Computed values

At the r2SCAN+U level, Cs2RbPu3F12 in R-3m shows a magnetization M of 0.83 Bohr magnetons per atom.
According to r2SCAN+U+rVV10, CsTl2TiI6 (cesium thallium titanium iodide) in P1 has a magnetization M of 0.10 Bohr magnetons per atom.
According to DFT-r2SCAN, intermetallic Y5Ir2Bi in I4/mcm has a magnetization M of 0.05 Bohr magnetons per atom.
According to DFT-r2SCAN, Sc2CoCu in P4/mmm has a magnetization M of 0.17 Bohr magnetons per atom.
At the DFT-r2SCAN level, Ta3Co20B6 (tantalum cobalt boride) in Fm-3m shows a magnetization M of 0.79 Bohr magnetons per atom.
According to DFT-r2SCAN, CaY2Mg in P4mm has a magnetization M of 0.30 Bohr magnetons per atom.
At the DFT-r2SCAN level, Fe13Si3 (iron silicide) in Pm-3m shows a magnetization M of 1.95 Bohr magnetons per atom.
According to r2SCAN+U, LiLuMnO3 (lithium lutetium manganese oxide) in Cmcm has a magnetization M of 0.00 Bohr magnetons per atom.
At the DFT-r2SCAN level, Y6In2Ga in P-62m shows a magnetization M of 0.47 Bohr magnetons per atom.
According to DFT-r2SCAN, Na2UZr2S6 in C2/m has a magnetization M of 0.32 Bohr magnetons per atom.
According to DFT-r2SCAN, Mn2Ta9S6 (manganese tantalum sulfide) in P-62m has a magnetization M of 0.00 Bohr magnetons per atom.
According to r2SCAN+U+rVV10, Rb2LiCrCl6 (rubidium lithium chromium chloride) in P-3m1 has a magnetization M of 0.00 Bohr magnetons per atom.
At the r2SCAN+U level, KV6O11 (potassium vanadium oxide) in P21 shows a magnetization M of 0.50 Bohr magnetons per atom.
At the DFT-r2SCAN level, intermetallic Ta2CuZn3 in P63/mmc shows a magnetization M of 0.08 Bohr magnetons per atom.
At the DFT-r2SCAN level, intermetallic CrFe2Rh in I-4m2 shows a magnetization M of 0.79 Bohr magnetons per atom.
According to r2SCAN+U, In2MnO8Sb in Cmmm has a magnetization M of 0.17 Bohr magnetons per atom.
At the r2SCAN+U level, Zn2CrTa2O8 (zinc chromium tantalum oxide) in P-1 shows a magnetization M of 0.00 Bohr magnetons per atom.
At the r2SCAN+U level, Na2Ni(SO4)2·4H2O in P21/c shows a magnetization M of 0.08 Bohr magnetons per atom.
At the DFT-r2SCAN level, Na3LiU3S8 (sodium lithium uranium sulfide) in R-3m shows a magnetization M of 0.40 Bohr magnetons per atom.
At the DFT-r2SCAN level, CaZn2(O2)(PO4)2 in Pbcn shows a magnetization M of 0.00 Bohr magnetons per atom.
At the r2SCAN+rVV10 level, CePuBr4 (cerium plutonium bromide) in P2/m shows a magnetization M of 0.00 Bohr magnetons per atom.
According to r2SCAN+U, Ac3CoO6 (actinium cobalt oxide) in Cmc21 has a magnetization M of 0.40 Bohr magnetons per atom.
At the DFT-r2SCAN level, intermetallic Zr2CoNi6 in C2/m shows a magnetization M of 0.25 Bohr magnetons per atom.
At the r2SCAN+U level, Ca2MnZrO6 (calcium manganese zirconium oxide) in P21/c shows a magnetization M of 0.00 Bohr magnetons per atom.